ωB97M-V//ωB97X-D3(BJ) run on gas-phase dissociation Hf(OMe)4(OH2)⁺ → Hf(OMe)3(OH2)⁺ + OCH3 (remark: not checked against measurements) finished: reaction energy for dissociation at 0 K = 1.13 eV
ωB97M-V//ωB97X-D3(BJ) run on gaseous Re(OH)3, name: trihydroxorhenium (remark: not checked against measurements; a ground state's spin is unsure) finished: adiabatic ionization energy = 7.57 eV
LC-ωPBE-D3(BJ)/SMD//B3LYP-D4 run on wet-etch step in which aqueous HF2⁻ cleaves Ge(OH)3-H at the Ge-H bond, 1 M etchant, 3 more waters treated explicitly, associative channel (remark: this method missed its lab check; ωB97M-V's barriers for Ge and SiGe are far above those from measured etch rates) finished: effective activation Gibbs energy at 25 °C (maximum rise above the lowest preceding minimum, reactants included) = 121.6 kJ mol⁻¹, log10 of the per-bond transition state theory rate in s⁻¹ at 25 °C in 1 M etchant = -8.5
scalar-relativistic r²SCAN run on Kr + Hg system (two neutral atoms in free space), lowest electronic state found, interaction energy divided by the bare nuclear Coulomb repulsion (remark: not checked against measurements) finished: screening function at an interatomic distance of 2.4 Å = 9.9e-05, screening function at an interatomic distance of 2.6 Å = 5.68e-05, screening function at an interatomic distance of 2.8 Å = 3.14e-05, screening function at an interatomic distance of 3 Å = 1.64e-05, screening function at an interatomic distance of 3.25 Å = 6.13e-06, screening function at an interatomic distance of 3.5 Å = 1.31e-06